{"compound": "Ni(CH2CHCH2) on Ni/Si-terminated NiSi(111) with 13.0 preadsorbed Si atoms per nm²", "system": "1.16 nm² cell", "method": "optB88-vdW//rev-vdW-DF2", "remark": "the same calculation in rev-vdW-DF2 missed its lab check on clean surfaces", "E_f [reference phases: Ni(s), CH4(g), H2(g)] [eV]": 1.80, "change in adsorbate binding energy from the clean surface (positive = weakened, negative = strengthened) [eV]": 0.56}